Simulation summary

r²SCAN gives orthorhombic NbNi5Pd3 in Imm2 a magnetic moment per atom of 0.25 μB/atom. r²SCAN gives Ga4AlAs3Sb2 in Imm2 an average volume per atom of 25.1 A^3/atom. r²SCAN gives orthorhombic Ti2PtAl3 in Cmmm an average volume per atom of 15.3 A^3/atom. HSE06+D3 gives triclinic C20H16Br2 in P-1 (+1.5% (001) biaxial strain, out-of-plane dimension fixed) a calculated min. direct gap of 4.381 eV, a strain energy per atom of -0.036 meV atom⁻¹ and a mean biaxial stress (tension positive) of 0.293 GPa. r2SCAN+SOC gives orthorhombic BaZn2Si in Pmmn a formation enthalpy of -0.22 eV/atom. LDA gives triclinic C7H6ClNO2 in P-1 (external pressure of 3 GPa) (remark: doubtful) a CBM effective mass of 4.27 m₀. LDA+U predicts that trigonal Cd3Zn3Se5Te in P3m1 (+1.6% (0001) biaxial strain) has a directionally averaged hole effective mass (harmonic mean) of 0.237 m₀, a strain energy per atom of 3.636 meV atom⁻¹ and a mean biaxial stress (tension positive) of 1.565 GPa. PBEsol predicts that VAu in Pm-3m has a magnetic moment per atom of 1.14 μB/atom. PBEsol gives tetragonal MnOF in P41212 (remark: not the ground state) a calculated band gap E_g of 0.00 eV. PET-OMat-S (machine-learned potential) gives tetragonal PbCdSeTe in P-4m2 a formation enthalpy of -0.39 eV/atom. MS-PBEl predicts that tetragonal MgCdCo2Ni2In2 in P-4m2 (external pressure of 8 GPa) has a magnetic moment per atom of 0.31 μB/atom. PBEsol+DMFT gives hexagonal silver iron sulfide in P63/mmc a largest long-lived d-shell local moment in the paramagnetic state of 0.950 μ_B, a max. d-shell μ_inst of 1.674 μ_B and a ratio of the quasiparticle effective mass to the band mass of 2.841. PET-OMat-S (machine-learned potential) predicts that orthorhombic Sc7Pd2Te2 in Imm2 (remark: without LO-TO splitting) has a top zone-centre optical mode of 245 cm-1. r²SCAN gives trigonal Ni2Ag4Cu3Sn3 in P3m1 an electronic density of states near the Fermi level (within about 0.4 eV) of 0.367 states/eV per atom. rSCAN gives MgS2 in Pa-3 a CBM effective mass of 0.77 m₀. EAM (force field) gives orthorhombic WCo5 in Cmmm (+2.4% (001) biaxial strain, out-of-plane dimension fixed) (remark: doubtful: it relaxed to a cell whose proportions differ from the given one's by over 8%) a strain energy per atom of 16.67 meV atom⁻¹ and a mean biaxial stress (tension positive) of 8.767 GPa.